Ge(100)-(2×1), with one H on each dimer atom, after replacing 6.3 H per nm² by Cl, reaction H(surface) + 1/2 Cl2(g) → Cl(surface) + 1/2 H2(g), 1.28 nm² cell by rev-vdW-DF2//r2SCAN+rVV10 (remark: r2SCAN+rVV10 missed its lab check on metals) → mean reaction energy between zero coverage and this coverage -1.51 eV